Simulation summary

GeSi9 (R3m, #160) was studied in GGA-PBEsol (remark: without LO-TO splitting), where its highest-frequency Γ mode without LO–TO splitting equals 503 cm⁻¹. Zr2InC MAX phase was studied in r²SCAN, where its computed band gap equals 0.00 eV. Within SevenNet-l3i5 (machine-learned potential), Tl3ScF6 (Fm-3m, #225) is found to have an E_form of -2.69 eV atom⁻¹. SnSbF (P-6m2, #187) was studied in LDA, where its electronic density of states near the Fermi level (within about 0.2 eV) equals 0.472 states/eV per atom.